Ga$_{3}$Ge$_{2}$PtSc$_{2}$Y (Amm2), (0 1 0) surface plane, film thickness 5.9 Å by DFT-r2SCAN => average nearest-neighbor distance 2.654 Å, film thickness (nucleus to nucleus) 4.630 Å, shortest nearest-neighbor distance 2.592 Å
Au$_{5}$Ni, (100) film, thickness ≈ 13 Å, indexed as {100} in the underlying tetragonal cell, Zn substituted for the outermost Au by DFT-PBEsol => average nearest-neighbor distance 2.587 Å, out-of-plane distance between the outermost atoms 11.00 Å, distance from a substituted site to the nearest host atom in the film 2.460 Å
BaFeSi$_{3}$, (100) film, thickness t ≈ 8 Å (ordered-cell indices), Ni substitution at the outermost Fe sites by DFT-PBEsol => average nearest-neighbor distance 2.473 Å, out-of-plane distance between the outermost atoms 6.875 Å, distance from a substituted site to the nearest host atom in the film 2.271 Å
ordered Cs$_{0.2}$Rb$_{0.8}$F (C2/m), (1 0 0) surface plane, film thickness 11.6 Å by DFT-HSE06 => average nearest-neighbor distance 2.685 Å, film thickness (nucleus to nucleus) 10.25 Å, shortest nearest-neighbor distance 2.574 Å
Rh$_{4}$Sc$_{4}$Y$_{5}$ (I4/m), (1 0 1) surface plane, film thickness 3.9 Å by DFT-r2SCAN => average nearest-neighbor distance 2.613 Å, film thickness (nucleus to nucleus) 2.842 Å, shortest nearest-neighbor distance 2.418 Å
AlPtTh (P$\bar{6}$2m), (10$\bar{1}$0) surface plane, film thickness 6.2 Å by DFT-r2SCAN => average nearest-neighbor distance 2.733 Å, film thickness (nucleus to nucleus) 5.055 Å, shortest nearest-neighbor distance 2.589 Å
double perovskite InO$_{6}$ReSr$_{2}$, (0 1 0) surface plane, film thickness 8.6 Å by DFT-HSE06 => average nearest-neighbor distance 2.039 Å, film thickness (nucleus to nucleus) 7.957 Å, shortest nearest-neighbor distance 1.776 Å
CoTi (Pnma), (0 1 0) surface plane, film thickness 12.2 Å by DFT-r2SCAN => average nearest-neighbor distance 2.360 Å, film thickness (nucleus to nucleus) 10.17 Å, shortest nearest-neighbor distance 2.312 Å
BIr (Pnma), (0 1 0) surface plane, film thickness 7.6 Å by DFT-PBEsol => average nearest-neighbor distance 2.062 Å, film thickness (nucleus to nucleus) 5.650 Å, shortest nearest-neighbor distance 2.036 Å
AtLaO (P4/nmm), sheet, 1L by HSE06+D3 => average nearest-neighbor distance 2.780 Å, out-of-plane distance between the outermost atoms 6.399 Å, a 4.156 Å
HfS$_{3}$Se$_{3}$Sn$_{2}$ (R3), sheet, number of layers: 2 by HSE06+D3 => average nearest-neighbor distance 2.577 Å, out-of-plane distance between the outermost atoms 9.312 Å, average layer spacing d$_{avg}$ 6.320 Å
Ir$_{4}$Mn (I4/m), (1 1 0) surface plane, film thickness 4.2 Å by DFT-r2SCAN (remark: not the ground state) => average nearest-neighbor distance 2.546 Å, film thickness (nucleus to nucleus) 2.992 Å, shortest nearest-neighbor distance 2.544 Å